Calculated properties

Compound & System & Method & Remark & Thermochemical threshold energy at 0 K [eV] \\
\hline
gas-phase dissociative ionization e⁻ + TiH(vinyl)3 → TiH(vinyl)2 + C2H3⁺ + 2 e⁻ & - & CCSD(T)//ωB97X-D3(BJ) & not checked against measurements; some of this molecule's thresholds have a large triples correction & 11.60 \\
dissociation of an isolated OsOCl$_{4}$ molecule into OsOCl$_{3}$ and Cl⁻ upon capture of a free electron & - & CCSD(T)//ωB97X-D3(BJ) & not checked against measurements; some of this molecule's thresholds have a large triples correction & -1.15 \\
the gas-phase ion-pair formation e⁻ + PMe2(tBu) → PMe2⁻ + tBu⁺ + e⁻ & - & CCSD(T)//ωB97X-D3(BJ) & not checked against measurements & 9.05 \\
the gas-phase ion-pair formation e⁻ + GaCl2(hfac) → GaCl2⁺ + hfac⁻ + e⁻ & hfac: hexafluoroacetylacetonato & PBE0-D3(BJ)//ωB97X-D3(BJ) & not checked against measurements & 8.49 \\
the gas-phase dissociative ionization e⁻ + Nb(iPr)Cl4 → Nb(iPr)Cl3⁺ + Cl + 2 e⁻ & - & r²SCAN-D4//ωB97X-D3(BJ) & not checked against measurements & 10.28 \\
gas-phase dissociative electron attachment e⁻ + Mn(OH)(hfac) → Mn(hfac) + OH⁻ & hfac: hexafluoroacetylacetonato & ωB97M-V//ωB97X-D3(BJ) & not checked against measurements & 2.68 \\
dissociative (e,2e) ionization of gas-phase Ni(CO)(PF$_{3}$) to PF$_{3}$⁺ and neutral Ni(CO) & - & CCSD(T)//ωB97X-D3(BJ) & not checked against measurements; some of this molecule's thresholds have a large triples correction & 12.96 \\
gas-phase ion-pair formation e⁻ + PdCl2(tmeda) → PdCl(tmeda)⁺ + Cl⁻ + e⁻ & tmeda: tetramethylethylenediamine & ωB97M-V//ωB97X-D3(BJ) & not checked against measurements & 6.13 \\
gas-phase dissociative ionization e⁻ + Sc(NH2)(OEt)2 → Sc(OEt)2⁺ + NH2 + 2 e⁻ & - & PBE0-D3(BJ)//ωB97X-D3(BJ) & not checked against measurements & 9.70 \\
gas-phase dissociative electron attachment e⁻ + AsCl2(hmds) → AsCl(hmds)⁻ + Cl & hmds: bis(trimethylsilyl)amido & ωB97M-V//ωB97X-D3(BJ) & not checked against measurements & 1.61 \\
gas-phase dissociative ionization e⁻ + VH(NHMe)3 → VH(NHMe)2 + NHMe⁺ (rearranged) + 2 e⁻ & - & ωB97M-V//ωB97X-D3(BJ) & not checked against measurements; unsure, as CCSD(T) disagrees & 8.94 \\
gas-phase dissociative electron attachment e⁻ + AsCl2(OiPr) → AsCl(OiPr)⁻ + Cl & - & ωB97M-V//ωB97X-D3(BJ) & not checked against measurements & 2.04 \\
the gas-phase dissociative ionization e⁻ + Pt(CO)2(NMe3) → Pt(CO)2⁺ + NMe3 + 2 e⁻ & - & r²SCAN-D4//ωB97X-D3(BJ) & not checked against measurements & 10.07 \\
gas-phase dissociative electron attachment e⁻ + NbF5(SMe2) → NbF4(SMe2) + F⁻ & - & ωB97M-V//ωB97X-D3(BJ) & not checked against measurements & 1.95 \\
CF3⁻ formation from gaseous Mn(CF3)(CO)5 by electron-induced ion-pair dissociation, leaving Mn(CO)5⁺ & - & PBE0-D3(BJ)//ωB97X-D3(BJ) & not checked against measurements & 8.26 \\
gas-phase dissociative electron attachment e⁻ + Zr(NMe2)3(SMe) → Zr(NMe2)3 + SMe⁻ & - & PBE0-D3(BJ)//ωB97X-D3(BJ) & not checked against measurements & 2.08 \\